* MgCu2-type CaAl₂: DFT (r2SCAN) E_form -0.36 eV per atom; vs measured: formation enthalpy = -100 kJ/mol
* hexagonal Nb₅C₆ (niobium carbide) in P6₃/mcm, hexagonal: optB88-vdW (remark: doubtful: it includes the strain energy of another functional's geometry) E_form -0.18 eV per atom